RPBE ΔSCF on r²SCAN+rVV10 geometries predicts that a surface Ru atom (bonded to 9 Ru, and to C of the adsorbate; level with the adsorbate-free surface's top heavy atom; one of 3 alike) beside the adsorbed product of the step InMe3 → InMe2* + Me* on adsorbate-free Ru (0001) facet (at a coverage of 0.99/nm²) (remark: its lab check passed, but had no case like this; the product may have lower forms) has a core-level Ru 3d5/2 binding energy (from the Fermi level, calibrated to one measured line) of 279.79 eV and a core-level Ru 3d5/2 binding-energy shift (relative to the substrate's own line) of -0.21 eV.
r²SCAN ΔSCF on r²SCAN+rVV10 geometries gives a surface Ru atom (bonded to 6 Al and 4 Ru, and to S of the adsorbate; 0.2 Å above the adsorbate-free surface's top heavy atom) beside intact adsorbed thiophene on RuAl(110) (clean surface) (at a coverage of 1.00/nm²) (remark: its lab check passed, but had no case like this; its calibration, in a metal, may not carry over; at best metastable, as a reacted form is lower) a core-level Ru 3d5/2 binding energy (from the Fermi level, calibrated to one measured line) of 278.90 eV.
HSE06 ΔSCF on r²SCAN+rVV10 geometries gives a Ru atom (in a molecule with no bond to the surface; bonded to 10 C) of intact adsorbed (2,4-dimethylpentadienyl)(ethylcyclopentadienyl)ruthenium on α-cristobalite SiO2(101) slab with single (Q3) silanols at a coverage of 4.9 nm⁻² (at a coverage of 0.61/nm²) (remark: its lab check passed, but had no case like this; its calibration, in a metal, may not carry over; less sure for a transition metal in a compound) a core-level Ru 3d5/2 binding energy (from the vacuum level of the adsorbate-free surface, calibrated to one measured line) of 286.00 eV.